Relaxed structures from a DFT study of pyridine adsorbed on α-cristobalite SiO2(101) with 4.9 Si-H per nm²

They can include metastable forms and reference structures, such as a clean host or a free molecule. Learned potentials proposed many of the starting structures, and made any amorphous part.

A slab (C5H21NO56Si32), relaxed in r2SCAN+rVV10 with the first 40 atoms held:
115
Lattice="12.8567 0 0 -2.0524 12.6918 0 0 0 29" pbc="T T F"
H 7.08 2.814 5
H 3.353 5.987 5
H -0.375 9.16 5
H 8.755 12.333 5
H 1.73 0.184 5.474
H 10.859 3.357 5.474
H 7.132 6.53 5.474
H 3.405 9.703 5.474
O 5.86 1.102 6.332
O 2.133 4.275 6.332
O 11.262 7.448 6.332
O 7.535 10.621 6.332
Si 6.589 2.542 6.355
Si 2.862 5.715 6.355
Si -0.866 8.888 6.355
Si 8.264 12.061 6.355
Si 2.254 0.294 6.843
O 9.267 0.518 6.773
Si 11.383 3.467 6.843
O 5.539 3.691 6.773
Si 7.656 6.64 6.843
O 1.812 6.864 6.773
Si 3.929 9.813 6.843
O 10.941 10.037 6.773
O 0 2.816 6.898
O 9.129 5.989 6.898
O 5.402 9.162 6.898
O 1.675 12.335 6.898
Si 5.232 0.017 7.345
O 2.383 1.84 7.29
Si 1.505 3.19 7.345
O 11.512 5.013 7.29
Si 10.634 6.363 7.345
O 7.785 8.186 7.29
Si 6.907 9.536 7.345
O 4.058 11.358 7.29
O 7.806 2.577 7.414
O 4.078 5.75 7.414
O 0.351 8.923 7.414
O 9.48 12.096 7.414
Si 9.104 1.719 7.844
Si 5.377 4.894 7.846
Si 1.65 8.065 7.847
Si 10.778 11.238 7.844
O 10.408 2.673 7.866
O 6.683 5.843 7.864
O 2.952 9.021 7.864
O -0.775 12.192 7.865
O 5.266 0.638 8.837
O 1.538 3.808 8.84
O 10.666 6.984 8.838
O 6.945 10.171 8.831
O 8.896 1.127 9.328
O 5.168 4.311 9.334
O 1.452 7.475 9.335
O 10.569 10.644 9.328
O 5.626 8.416 10.246
Si 4.682 0.352 10.312
O 0.207 2.105 10.323
Si 0.97 3.531 10.322
O 9.363 5.264 10.324
Si 10.1 6.703 10.321
Si 6.356 9.855 10.3
O 1.864 11.62 10.295
O 3.643 1.518 10.716
O -0.068 4.7 10.729
O 9.053 7.858 10.733
O 5.307 11.011 10.723
Si 9.487 1.265 10.824
Si 5.768 4.459 10.828
Si 2.057 7.633 10.828
Si -1.697 10.794 10.824
O 10.957 0.604 10.912
O 7.237 3.789 10.902
O 3.524 6.982 10.921
O -0.233 10.121 10.919
Si 12.467 0.999 11.345
O 9.63 2.814 11.271
Si 8.745 4.168 11.345
O 5.921 6.005 11.272
O 2.18 9.187 11.259
Si 1.278 10.526 11.338
O -1.545 12.346 11.254
O 5.874 0.357 11.405
O 2.165 3.552 11.412
O 11.301 6.739 11.404
Si 5.038 7.366 11.353
O 7.544 9.882 11.4
O 8.491 0.484 11.823
Si 3.487 2.701 11.817
O 4.789 3.656 11.826
Si -0.237 5.894 11.815
O 1.06 6.859 11.838
Si 8.87 9.052 11.819
O 10.157 10.032 11.832
Si 5.145 12.203 11.813
H 12.51 1.519 12.721
H 8.785 4.695 12.72
H 5.175 8.015 12.659
H 1.326 11.066 12.706
H 3.314 2.138 13.16
H -0.411 5.349 13.168
H 8.7 8.51 13.172
H 4.975 11.663 13.166
H 2.149 5.59 13.852
N 4.179 5.898 13.914
H 6.218 6.066 14.121
C 3.071 5.291 14.34
C 5.331 5.555 14.489
C 3.067 4.324 15.338
C 5.434 4.6 15.491
H 2.138 3.857 15.639
C 4.275 3.969 15.923
H 6.399 4.357 15.917
H 4.313 3.213 16.698

A slab (C5H21NO56Si32), relaxed in r2SCAN+rVV10 with the first 40 atoms held:
115
Lattice="12.8567 0 0 -2.0524 12.6918 0 0 0 29" pbc="T T F"
H 7.08 2.814 5
H 3.353 5.987 5
H -0.375 9.16 5
H 8.755 12.333 5
H 1.73 0.184 5.474
H 10.859 3.357 5.474
H 7.132 6.53 5.474
H 3.405 9.703 5.474
O 5.86 1.102 6.332
O 2.133 4.275 6.332
O 11.262 7.448 6.332
O 7.535 10.621 6.332
Si 6.589 2.542 6.355
Si 2.862 5.715 6.355
Si -0.866 8.888 6.355
Si 8.264 12.061 6.355
Si 2.254 0.294 6.843
O 9.267 0.518 6.773
Si 11.383 3.467 6.843
O 5.539 3.691 6.773
Si 7.656 6.64 6.843
O 1.812 6.864 6.773
Si 3.929 9.813 6.843
O 10.941 10.037 6.773
O 0 2.816 6.898
O 9.129 5.989 6.898
O 5.402 9.162 6.898
O 1.675 12.335 6.898
Si 5.232 0.017 7.345
O 2.383 1.84 7.29
Si 1.505 3.19 7.345
O 11.512 5.013 7.29
Si 10.634 6.363 7.345
O 7.785 8.186 7.29
Si 6.907 9.536 7.345
O 4.058 11.358 7.29
O 7.806 2.577 7.414
O 4.078 5.75 7.414
O 0.351 8.923 7.414
O 9.48 12.096 7.414
Si 9.104 1.719 7.844
Si 5.377 4.894 7.845
Si 1.65 8.065 7.847
Si 10.778 11.238 7.844
O 10.408 2.673 7.866
O 6.683 5.844 7.864
O 2.953 9.02 7.864
O -0.774 12.192 7.865
O 5.263 0.641 8.836
O 1.538 3.809 8.839
O 10.666 6.986 8.837
O 6.939 10.161 8.836
O 8.898 1.124 9.328
O 5.167 4.31 9.332
O 1.452 7.474 9.335
O 10.569 10.643 9.328
Si 4.688 0.342 10.313
O 0.219 2.094 10.318
Si 0.975 3.524 10.322
O 9.369 5.258 10.317
Si 10.102 6.698 10.319
O 5.642 8.404 10.281
Si 6.364 9.848 10.311
O 1.888 11.601 10.289
O 3.633 1.489 10.732
O -0.068 4.685 10.735
O 9.054 7.85 10.738
O 5.314 11.001 10.734
Si 9.494 1.26 10.822
Si 5.773 4.443 10.824
Si 2.06 7.623 10.826
Si -1.688 10.787 10.821
O 10.965 0.599 10.905
O 7.245 3.78 10.886
O 3.526 6.969 10.913
O -0.222 10.117 10.904
Si 12.474 0.992 11.341
O 9.639 2.809 11.268
Si 8.751 4.162 11.337
O 5.918 5.984 11.29
O 2.186 9.173 11.268
Si 1.288 10.516 11.334
O -1.54 12.338 11.257
O 5.885 0.356 11.4
O 2.175 3.546 11.406
O 11.304 6.731 11.401
Si 5.037 7.346 11.367
O 7.563 9.888 11.4
O 8.5 0.479 11.823
Si 3.489 2.688 11.821
O 4.803 3.623 11.815
Si -0.236 5.884 11.815
O 1.062 6.847 11.834
Si 8.881 9.048 11.822
O 10.176 10.018 11.833
Si 5.152 12.201 11.816
H 12.515 1.516 12.716
H 8.783 4.69 12.711
H 5.142 7.968 12.689
H 1.328 11.063 12.699
H 3.312 2.148 13.173
H -0.413 5.346 13.17
H 8.707 8.509 13.176
H 4.979 11.67 13.172
H 2.03 5.811 13.913
N 4.083 5.772 13.954
H 6.123 5.589 14.143
C 2.892 5.357 14.389
C 5.165 5.237 14.52
C 2.733 4.399 15.384
C 5.113 4.275 15.519
H 1.74 4.095 15.691
H 6.027 3.871 15.936
C 3.868 3.845 15.959
H 3.785 3.091 16.732

A slab (C5H21NO56Si32), relaxed in r2SCAN+rVV10 with the first 40 atoms held:
115
Lattice="12.8567 0 0 -2.0524 12.6918 0 0 0 29" pbc="T T F"
H 7.08 2.814 5
H 3.353 5.987 5
H -0.375 9.16 5
H 8.755 12.333 5
H 1.73 0.184 5.474
H 10.859 3.357 5.474
H 7.132 6.53 5.474
H 3.405 9.703 5.474
O 5.86 1.102 6.332
O 2.133 4.275 6.332
O 11.262 7.448 6.332
O 7.535 10.621 6.332
Si 6.589 2.542 6.355
Si 2.862 5.715 6.355
Si -0.866 8.888 6.355
Si 8.264 12.061 6.355
Si 2.254 0.294 6.843
O 9.267 0.518 6.773
Si 11.383 3.467 6.843
O 5.539 3.691 6.773
Si 7.656 6.64 6.843
O 1.812 6.864 6.773
Si 3.929 9.813 6.843
O 10.941 10.037 6.773
O 0 2.816 6.898
O 9.129 5.989 6.898
O 5.402 9.162 6.898
O 1.675 12.335 6.898
Si 5.232 0.017 7.345
O 2.383 1.84 7.29
Si 1.505 3.19 7.345
O 11.512 5.013 7.29
Si 10.634 6.363 7.345
O 7.785 8.186 7.29
Si 6.907 9.536 7.345
O 4.058 11.358 7.29
O 7.806 2.577 7.414
O 4.078 5.75 7.414
O 0.351 8.923 7.414
O 9.48 12.096 7.414
Si 9.104 1.719 7.843
Si 5.376 4.892 7.845
Si 1.649 8.065 7.845
Si 10.778 11.238 7.844
O 10.409 2.672 7.865
O 6.68 5.846 7.865
O 2.953 9.019 7.865
O -0.774 12.192 7.865
O 5.265 0.642 8.835
O 1.542 3.816 8.836
O 10.671 6.989 8.835
O 6.931 10.163 8.837
O 8.897 1.121 9.324
O 5.174 4.299 9.33
O 1.447 7.468 9.329
O 10.577 10.643 9.329
Si 4.722 0.357 10.326
O 0.262 2.085 10.32
Si 0.992 3.527 10.323
O 9.382 5.247 10.299
Si 10.111 6.689 10.318
O 5.639 8.437 10.317
Si 6.376 9.877 10.326
O 1.924 11.614 10.329
O 3.671 1.51 10.746
O -0.061 4.674 10.747
O 9.061 7.838 10.743
Si 9.521 1.257 10.807
Si 5.795 4.443 10.816
Si 2.059 7.612 10.818
Si -1.665 10.78 10.817
O 5.328 11.019 10.767
O 10.997 0.602 10.86
O 7.261 3.779 10.879
O 3.526 6.943 10.893
O -0.195 10.119 10.884
Si 12.496 0.985 11.331
O 9.661 2.805 11.254
Si 8.77 4.156 11.335
O 5.935 5.993 11.257
Si 5.035 7.336 11.338
O 2.206 9.161 11.256
Si 1.311 10.508 11.341
O -1.52 12.329 11.264
O 5.932 0.397 11.392
O 2.197 3.562 11.4
O 11.315 6.723 11.399
O 7.592 9.898 11.393
O 8.568 0.451 11.822
Si 3.509 2.71 11.826
O 4.806 3.676 11.836
Si -0.228 5.876 11.826
O 1.072 6.839 11.835
Si 8.901 9.043 11.819
O 10.207 9.999 11.83
Si 5.18 12.234 11.844
H 12.508 1.508 12.708
H 8.817 4.704 12.696
H 5.066 7.855 12.715
H 1.335 11.022 12.719
H 3.329 2.184 13.184
H -0.409 5.346 13.182
H 8.719 8.515 13.176
H 4.994 11.707 13.198
H 9.27 1.323 14.165
N 7.488 2.348 14.151
H 5.809 3.531 14.253
C 8.767 2.22 14.513
C 6.845 3.444 14.563
C 9.448 3.158 15.28
C 7.437 4.439 15.332
H 10.488 2.997 15.537
H 6.864 5.308 15.63
C 8.768 4.293 15.696
H 9.266 5.05 16.291

A slab (C5H21NO56Si32), relaxed in r2SCAN+rVV10 with the first 40 atoms held:
115
Lattice="12.8567 0 0 -2.0524 12.6918 0 0 0 29" pbc="T T F"
H 7.08 2.814 5
H 3.353 5.987 5
H -0.375 9.16 5
H 8.755 12.333 5
H 1.73 0.184 5.474
H 10.859 3.357 5.474
H 7.132 6.53 5.474
H 3.405 9.703 5.474
O 5.86 1.102 6.332
O 2.133 4.275 6.332
O 11.262 7.448 6.332
O 7.535 10.621 6.332
Si 6.589 2.542 6.355
Si 2.862 5.715 6.355
Si -0.866 8.888 6.355
Si 8.264 12.061 6.355
Si 2.254 0.294 6.843
O 9.267 0.518 6.773
Si 11.383 3.467 6.843
O 5.539 3.691 6.773
Si 7.656 6.64 6.843
O 1.812 6.864 6.773
Si 3.929 9.813 6.843
O 10.941 10.037 6.773
O 0 2.816 6.898
O 9.129 5.989 6.898
O 5.402 9.162 6.898
O 1.675 12.335 6.898
Si 5.232 0.017 7.345
O 2.383 1.84 7.29
Si 1.505 3.19 7.345
O 11.512 5.013 7.29
Si 10.634 6.363 7.345
O 7.785 8.186 7.29
Si 6.907 9.536 7.345
O 4.058 11.358 7.29
O 7.806 2.577 7.414
O 4.078 5.75 7.414
O 0.351 8.923 7.414
O 9.48 12.096 7.414
Si 9.104 1.719 7.843
Si 5.376 4.892 7.845
Si 1.649 8.065 7.845
Si 10.778 11.238 7.844
O 10.409 2.672 7.865
O 6.68 5.846 7.865
O 2.953 9.019 7.865
O -0.774 12.192 7.865
O 5.266 0.641 8.835
O 1.543 3.817 8.835
O 10.672 6.991 8.835
O 6.93 10.163 8.837
O 8.897 1.121 9.325
O 5.173 4.3 9.331
O 1.448 7.469 9.329
O 10.577 10.644 9.329
Si 4.724 0.358 10.327
O 0.264 2.086 10.319
Si 0.993 3.527 10.323
O 9.382 5.248 10.296
Si 10.111 6.689 10.317
O 5.638 8.439 10.318
Si 6.376 9.878 10.326
O 1.927 11.614 10.332
O 3.673 1.511 10.746
O -0.061 4.674 10.747
O 9.061 7.839 10.743
Si 9.522 1.258 10.807
Si 5.795 4.444 10.816
Si 2.059 7.612 10.818
Si -1.665 10.781 10.817
O 5.328 11.021 10.766
O 10.998 0.603 10.86
O 7.262 3.78 10.878
O 3.527 6.943 10.893
O -0.194 10.12 10.884
Si 12.497 0.986 11.331
O 9.661 2.806 11.253
Si 8.77 4.157 11.332
O 5.936 5.994 11.257
Si 5.035 7.336 11.339
O 2.206 9.161 11.257
Si 1.312 10.508 11.343
O -1.52 12.329 11.264
O 5.935 0.401 11.392
O 2.197 3.563 11.4
O 11.315 6.723 11.398
O 7.593 9.899 11.393
O 8.571 0.452 11.823
Si 3.51 2.711 11.825
O 4.807 3.677 11.836
Si -0.228 5.876 11.825
O 1.072 6.839 11.835
Si 8.902 9.044 11.819
O 10.208 9.999 11.829
Si 5.182 12.236 11.845
H 12.512 1.509 12.707
H 8.819 4.708 12.693
H 5.066 7.856 12.715
H 1.335 11.021 12.721
H 3.329 2.185 13.183
H -0.41 5.346 13.181
H 8.719 8.515 13.175
H 4.993 11.707 13.198
H 9.321 1.359 14.17
N 7.521 2.35 14.152
H 5.819 3.501 14.247
C 8.802 2.25 14.511
C 6.858 3.437 14.555
C 9.468 3.208 15.266
C 7.432 4.452 15.311
H 10.511 3.072 15.522
H 6.844 5.313 15.601
C 8.767 4.335 15.673
H 9.252 5.108 16.257
